CdAlSbS (Pmn2₁), temperature: 300, bands: hse06, carriers: holes, doping: 19 | AMSET without the carriers' screening of phonons (r²SCAN's bands fitted to HSE06's, with spin-orbit coupling) | mobility of holes at 300 K by AMSET: 132 cm²/(V s) | mobility of holes at 300 K by AMSET along the second-best axis: 66 cm²/(V s) | share of polar phonons in the pure crystal's scattering of holes at 300 K: 87 % | rate at which polar phonons scatter holes in the pure crystal at 300 K: 35.7 per ps | mobility with 10¹⁹ holes per cm³ at 300 K by AMSET: 68 cm²/(V s) | conductivity with 10¹⁹ holes per cm³ at 300 K by AMSET: 110 S/cm
SrGa₂N₂ (R-3m) | AMSET without the carriers' screening of phonons (r²SCAN's bands fitted to HSE06's, with spin-orbit coupling) | mobility of holes at 300 K by AMSET: 311 cm²/(V s) | peak power factor with holes at 300 K by AMSET: 5.9 μW/(cm K²) | Seebeck coefficient with 10¹⁹ holes per cm³ at 300 K by AMSET: 179 μV/K | peak figure of merit with holes at 300 K for an assumed lattice: 0.17 | mobility of holes at 300 K by AMSET along the second-best axis: 90 cm²/(V s) | rate at which polar phonons scatter holes in the pure crystal at 300 K: 16.2 per ps
ZnInON (Pca2₁) | AMSET without the carriers' screening of phonons (r²SCAN's bands fitted to HSE06's, with spin-orbit coupling) | mobility of holes at 300 K by AMSET: 17 cm²/(V s) | peak power factor with holes at 300 K by AMSET: 8.4 μW/(cm K²) | Seebeck coefficient with 10¹⁹ holes per cm³ at 300 K by AMSET: 436 μV/K | peak figure of merit with holes at 300 K for an assumed lattice: 0.23 | mobility of holes at 300 K by AMSET along the second-best axis: 21 cm²/(V s) | rate at which polar phonons scatter holes in the pure crystal at 300 K: 34.0 per ps
In₂GeS (I-42d) | AMSET without the carriers' screening of phonons (r²SCAN's bands fitted to HSE06's, with spin-orbit coupling) | mobility of holes at 300 K by AMSET: 41 cm²/(V s) | peak power factor with holes at 300 K by AMSET: 29.5 μW/(cm K²) | Seebeck coefficient with 10¹⁹ holes per cm³ at 300 K by AMSET: 418 μV/K | peak figure of merit with holes at 300 K for an assumed lattice: 0.54 | mobility of holes at 300 K by AMSET along the second-best axis: 42 cm²/(V s) | rate at which polar phonons scatter holes in the pure crystal at 300 K: 38.4 per ps
AgCd₂AlSe₄ (Pmn2₁), temperature: 300, carriers: holes, doping: 19 | AMSET in r²SCAN with spin-orbit coupling | mobility of holes at 300 K by AMSET: 14 cm²/(V s) | Seebeck coefficient with 10¹⁹ holes per cm³ at 300 K by AMSET: 321 μV/K | peak power factor with holes at 300 K by AMSET: 8.6 μW/(cm K²)
CdAlON (Pmc2₁) | AMSET without the carriers' screening of phonons (r²SCAN's bands fitted to HSE06's, with spin-orbit coupling) | mobility of holes at 300 K by AMSET: 20 cm²/(V s) | peak power factor with holes at 300 K by AMSET: 4.3 μW/(cm K²) | Seebeck coefficient with 10¹⁹ holes per cm³ at 300 K by AMSET: 345 μV/K | peak figure of merit with holes at 300 K for an assumed lattice: 0.12 | mobility of holes at 300 K by AMSET along the second-best axis: 13 cm²/(V s) | rate at which polar phonons scatter holes in the pure crystal at 300 K: 53.7 per ps
MgGeP2 (I-42d), temperature: 300, bands: hse06, carriers: holes, doping: 19 | AMSET (r²SCAN's bands fitted to HSE06's, with spin-orbit coupling) | mobility of holes at 300 K by AMSET: 286 cm²/(V s) | mobility of holes at 300 K by AMSET along the second-best axis: 194 cm²/(V s) | share of polar phonons in the pure crystal's scattering of holes at 300 K: 92 % | rate at which polar phonons scatter holes in the pure crystal at 300 K: 12.3 per ps | mobility with 10¹⁹ holes per cm³ at 300 K by AMSET: 113 cm²/(V s) | conductivity with 10¹⁹ holes per cm³ at 300 K by AMSET: 181 S/cm
MgAl2GeN4 (Pmn21), temperature: 300, bands: hse06, carriers: holes, doping: 19 | AMSET without the carriers' screening of phonons (r²SCAN's bands fitted to HSE06's, with spin-orbit coupling) | mobility of holes at 300 K by AMSET: 69 cm²/(V s) | mobility of holes at 300 K by AMSET along the second-best axis: 23 cm²/(V s) | share of polar phonons in the pure crystal's scattering of holes at 300 K: 49 % | rate at which polar phonons scatter holes in the pure crystal at 300 K: 11.6 per ps | mobility with 10¹⁹ holes per cm³ at 300 K by AMSET: 23 cm²/(V s) | conductivity with 10¹⁹ holes per cm³ at 300 K by AMSET: 38 S/cm
HgCd₂Se₃ (Cc) | AMSET without the carriers' screening of phonons (r²SCAN's bands fitted to HSE06's, with spin-orbit coupling) | mobility of holes at 300 K by AMSET: 26 cm²/(V s) | peak power factor with holes at 300 K by AMSET: 6.1 μW/(cm K²) | Seebeck coefficient with 10¹⁹ holes per cm³ at 300 K by AMSET: 304 μV/K | peak figure of merit with holes at 300 K for an assumed lattice: 0.15 | mobility of holes at 300 K by AMSET along the second-best axis: 26 cm²/(V s) | rate at which polar phonons scatter holes in the pure crystal at 300 K: 92.2 per ps
SrIn₂N₂ (R-3m) | AMSET without the carriers' screening of phonons (r²SCAN's bands fitted to HSE06's, with spin-orbit coupling) | mobility of holes at 300 K by AMSET: 204 cm²/(V s) | peak power factor with holes at 300 K by AMSET: 9.4 μW/(cm K²) | Seebeck coefficient with 10¹⁹ holes per cm³ at 300 K by AMSET: 257 μV/K | peak figure of merit with holes at 300 K for an assumed lattice: 0.27 | mobility of holes at 300 K by AMSET along the second-best axis: 27 cm²/(V s) | rate at which polar phonons scatter holes in the pure crystal at 300 K: 19.5 per ps
Zn₄OS₃ (P-43m), temperature: 300, carriers: holes, doping: 19 | AMSET in r²SCAN | mobility of holes at 300 K by AMSET: 25 cm²/(V s) | Seebeck coefficient with 10¹⁹ holes per cm³ at 300 K by AMSET: 402 μV/K | peak power factor with holes at 300 K by AMSET: 29.3 μW/(cm K²)
CdZn₃S₄ (P-43m), temperature: 300, carriers: holes, doping: 19 | AMSET in r²SCAN with spin-orbit coupling | mobility of holes at 300 K by AMSET: 20 cm²/(V s) | Seebeck coefficient with 10¹⁹ holes per cm³ at 300 K by AMSET: 396 μV/K | peak power factor with holes at 300 K by AMSET: 30.0 μW/(cm K²)